Calculations on Mn$_2$Co$_3$Zn in P-3m1 with DFT-PBEsol yield a formation energy from the elements of 0.00 eV atom⁻¹.